Calculated properties

- ZrSi2O6 (space group C222), biaxial ε_∥ = +1.2%, (001) plane: SevenNet-0+D3(BJ) (machine-learned potential) mean atomic volume 18 Å³/atom
- Re2Nb (space group P-3m1): MACE-MPA-0 (machine-learned potential) lowest zone-centre optic mode frequency (negative when imaginary) 31.12 1/cm
- SnZnO3 (space group P2/c): GGA-PBE (remark: doubtful) Hill shear modulus 34.73 GPa, isotropic Young's modulus in the Voigt–Reuss–Hill (VRH) scheme 92.39 GPa, Hill-averaged Poisson ratio 0.330, longitudinal sound velocity v_l (polycrystalline) 4.557 km s⁻¹, isotropic aggregate V_S 2.295 km s⁻¹, elastic Debye temperature θ_D 337.6 K
- ZrTi2N3 (space group I4/mmm), -2% biaxial strain in the (001) plane: GGA-PBEsol lowest zone-centre optic mode frequency (negative when imaginary) 174.2 1/cm